Crystal; Symmetry; System; Functional; Remark; Result
tungsten silicide (WSi2); I4/mmm, No. 139; boron at an interstitial site, lowest-energy site, B coordinated by 4 Si and 4 W, referenced to α-rhombohedral B; RPBE on rescaled r2SCAN geometries; not checked against measurements; solution energy without ZPE correction 2.72 eV
the second transition state in the aqueous cleavage of the Si-O bond of Si(OH)2-O in the ring Si(OH)2O(SiH2O)4 (a cluster model of SiO2) by HF with H3O⁺; -; "3 further explicit waters, etchant at 1 mol/L, its parts already together, associative path; at this point: H transfer"; B3LYP-D4/C-PCM; -; "silicon–oxygen separation along the bond to the leaving group 1.781 Å; magnitude of the imaginary frequency ν‡ 415 cm⁻¹"
gas-phase reaction SiH3(OCH2CF3) → SiH3 + OCH2CF3; -; -; r2SCAN-D4//PBE0-D3(BJ); not checked against measurements; bond dissociation enthalpy (BDE) at 298 K 428.9 kJ/mol
CsCl-type IrAl with a Σ19 (116)[1-10] symmetric tilt grain boundary; -; -; DFT (PBEsol); not checked against measurements; separation work 4.34 J/m²
hydroxylated alpha-phase Al2O3 (0001) with 15.3 × 10¹⁴ bridging OH groups per cm²; -; "Cl atom (bonded to Mo; accepting an H bond from O) of intact adsorbed MoOCl4, areal coverage of 0.73 per square nanometer"; r2SCAN on r2SCAN+rVV10 geometries; a bond of the surface opens; net Bader charge of the chlorine atom in the ground state -0.61 e
MoSi2; I4/mmm; interstitial H; PBEsol + defect scattering theory; "not checked against measurements; only the initial slope, as a whole at.% may add far less; may not be converged with the cell's size"; average residual resistivity per at.% over crystal directions, dilute limit 8.97 μΩ cm per at.%
hafnium zirconate (HfZrO4); Pc, No. 7; zirconium vacancy, polar orthorhombic phase, Hf and Zr in alternate (001) planes, charge -4, atom: Hf with 7 O at 1.98 to 2.29 Å, 3.4 Å from the defect; r2SCAN ΔSCF; "such values missed their lab check, which had only other elements; the frozen core may make Hf's shifts 10 to 20% too large"; "ΔBE(Hf 4f) vs. defect-free bulk -0.86 eV; Hf 4f BE shift due to initial-state effects, relative to the perfect lattice -0.84 eV; ΔEB(Hf 4f) due to final-state effects (vs. the pristine host) -0.02 eV"
Rh; Fm-3m; free-standing 1.76 nm thick (111) film, 8 atomic layers, with 8 N atoms/nm² adsorbed in an ordered layer on the top face, 300 K, current along [10-1]; PBEsol on rescaled r2SCAN geometries; "not checked against measurements; functionals differ widely on its moments"; "ballistic conductance per width G/W at -0.2 eV relative to the Fermi level 36.0 G₀/nm; ballistic conductance per width G/W at -0.1 eV relative to the Fermi level 37.1 G₀/nm; ballistic conductance per width G/W at +0.1 eV relative to the Fermi level 34.3 G₀/nm; ballistic conductance per width G/W at +0.2 eV relative to the Fermi level 33.3 G₀/nm"
bare Cu(111); -; "reaction HfCl4 → HfCl3* + Cl* at a full inhibitor layer of 1,2,4-triazole (bound by triazole → C2H2N3* + ½ H2; 5.4 per nm²), less one molecule per cell,, 1.48 nm² cell"; r2SCAN+rVV10; the inhibitors move aside, over an unknown barrier; "reacting Hf-Cl distance at the transition state 3.18 Å; reacting Cl-Cu distance at the transition state 2.58 Å"
the gas-phase reaction Si(NMe2)3(NSi2H6) → Si(NMe2)3 + NSi2H6; -; NSi2H6: disilylamido; CCSD(T)//PBE0-D3(BJ); not checked against measurements; bond dissociation enthalpy (BDE) at 298 K 507.0 kJ/mol
B2 ruthenium monoaluminide; -; scandium-for-aluminum substitution; r2SCAN meta-GGA; not checked against measurements; diagonal component of the isotropic elastic dipole tensor, P11 = P22 = P33 (positive for lattice expansion) 8.5 eV
Cu(OH)⁺ + OH⁻ channel in the electron-impact ion-pair dissociation of gas-phase Cu(OH)2; -; -; PBE0-D3(BJ)//ωB97X-D3(BJ); not checked against measurements; thermodynamic threshold (T = 0 K) 10.62 eV